Q: What does r²SCAN give for the (11-20) face of BaSr2Ca4 [P3m1] (6.0 Å slab)?
A: The work function is 2.6 eV.

Task: estimate the HISS result for the (10-10) face of ordered SrNi2Ge0.5Si0.5 [P-3m1] (7.0 Å slab).
Answer: work function 3.0 eV

Task: estimate the r²SCAN result for the (100) face of ZrNb2N [P4/nmm] (4.9 Å slab).
Answer: work function 3.4 eV

Task: estimate the PBEsol result for the (10-10) face of Sc2Pd4ZnIn [R-3m] (5.2 Å slab).
Answer: work function 3.9 eV

Q: What does AM05 give for the (10-10) face of Y3Pd2Zn [P-3m1] (8.5 Å slab)?
A: The work function is 2.4 eV.

Task: estimate the rMS-RPBEl result for the (001) face of NbPt8 [I4/mmm] (5.9 Å slab).
Answer: work function 5.2 eV

Q: What does r2SCAN+rVV10 give for a freestanding sheet of Zr2TiTe6 [C2/m] (1-layer-thick film)?
A: The work function is 5.0 eV.

Task: estimate the PBEsol result for the (10-10) face of C14 Laves phase UNi2 (12.6 Å slab).
Answer: work function 3.6 eV

Q: What does HSE06 give for Al substituting for As in a sheet of SnAsTe3 (1 in 7)?
A: The work function is 5.0 eV.

Q: What does r²SCAN give for the (11-20) face of Hf3N [P6_322] (8.3 Å slab)?
A: The work function is 3.4 eV.

Task: estimate the r²SCAN result for the (100) face of CoAu2Zn5 [I4/mmm] (7.9 Å slab).
Answer: work function 4.4 eV

Task: estimate the WC result for the (101) surface of Mg5Zr4 [I4/mmm] (7.6 Å film).
Answer: work function 3.0 eV